Simulation summary

orthorhombic Hf3In3Zr2 in Pmmm by r2SCAN -> bandwidth of hyperbolic dispersion 0.00 eV, avg. Im ε_inter for λ from 800 to 2500 nm 43
orthorhombic AuMg5Y6 in Cmmm by r2SCAN -> bandwidth of hyperbolic dispersion 0.00 eV, avg. Im ε_inter for λ from 800 to 2500 nm 26
La3AgAu3 in Imm2 by r2SCAN -> bandwidth of hyperbolic dispersion 0.00 eV, avg. Im ε_inter for λ from 800 to 2500 nm 44
tetragonal CuPd3Sn4Y2 in P-4m2 by r2SCAN -> bandwidth of hyperbolic dispersion 0.00 eV, avg. Im ε_inter for λ from 800 to 2500 nm 26
Th3Ge2 in P4/mbm by r2SCAN -> bandwidth of hyperbolic dispersion 0.00 eV, avg. Im ε_inter for λ from 800 to 2500 nm 47
triclinic AuCuSn3 in P-1 by r2SCAN -> bandwidth of hyperbolic dispersion 0.00 eV, avg. Im ε_inter for λ from 800 to 2500 nm 74
monoclinic Nb6Rh2Ti in C2/m by r2SCAN -> bandwidth of hyperbolic dispersion 0.00 eV, avg. Im ε_inter for λ from 800 to 2500 nm 78
orthorhombic Ga9La3Mg2 in Immm by r2SCAN -> bandwidth of hyperbolic dispersion 0.00 eV, avg. Im ε_inter for λ from 800 to 2500 nm 49
Sc4RhGa3 in Pmm2 by r2SCAN -> bandwidth of hyperbolic dispersion 0.00 eV, avg. Im ε_inter for λ from 800 to 2500 nm 39
CaZnGa4 in Cmcm by r2SCAN -> bandwidth of hyperbolic dispersion 0.00 eV, avg. Im ε_inter for λ from 800 to 2500 nm 73
La3Rh2Ga3 in C2/m by r2SCAN -> bandwidth of hyperbolic dispersion 0.00 eV, avg. Im ε_inter for λ from 800 to 2500 nm 38
monoclinic Rb3S6ThY2 in C2/m by r2SCAN+rVV10 -> bandwidth of hyperbolic dispersion 0.06 eV, avg. Im ε_inter for λ from 800 to 2500 nm 0.74
Ta2Fe3Al in P63/mmc by r2SCAN -> bandwidth of hyperbolic dispersion 0.00 eV, avg. Im ε_inter for λ from 800 to 2500 nm 54
CaPd8Pt4 in I4/mmm by r2SCAN -> bandwidth of hyperbolic dispersion 0.00 eV, avg. Im ε_inter for λ from 800 to 2500 nm 59
monoclinic AuLa6Ru2 in C2/m by r2SCAN -> bandwidth of hyperbolic dispersion 0.00 eV, avg. Im ε_inter for λ from 800 to 2500 nm 43
tetragonal PtSn5 in I4/mcm by r2SCAN -> bandwidth of hyperbolic dispersion 0.00 eV, avg. Im ε_inter for λ from 800 to 2500 nm 69
tetragonal MoTa6 in I4/mmm by r2SCAN -> bandwidth of hyperbolic dispersion 0.00 eV, avg. Im ε_inter for λ from 800 to 2500 nm 19
tetragonal InTi8 in I4/mmm by r2SCAN -> bandwidth of hyperbolic dispersion 0.00 eV, avg. Im ε_inter for λ from 800 to 2500 nm 46
hexagonal Al6Cu4Sr in P-6m2 by r2SCAN -> bandwidth of hyperbolic dispersion 0.00 eV, avg. Im ε_inter for λ from 800 to 2500 nm 54
tetragonal Ir2LaScTa in I-4m2 by r2SCAN -> bandwidth of hyperbolic dispersion 0.00 eV, avg. Im ε_inter for λ from 800 to 2500 nm 34
monoclinic As3La6S2Sb in C2/m by r2SCAN+rVV10 -> bandwidth of hyperbolic dispersion 0.00 eV, avg. Im ε_inter for λ from 800 to 2500 nm 1.3
La2Ni12Si7 in P-6 by r2SCAN -> bandwidth of hyperbolic dispersion 0.00 eV, avg. Im ε_inter for λ from 800 to 2500 nm 47
Ca2GaBi4 in I4/mmm by r2SCAN+rVV10 -> bandwidth of hyperbolic dispersion 0.00 eV, avg. Im ε_inter for λ from 800 to 2500 nm 33
tetragonal As2Ca2Pd5 in P4/mmm by r2SCAN -> bandwidth of hyperbolic dispersion 0.00 eV, avg. Im ε_inter for λ from 800 to 2500 nm 36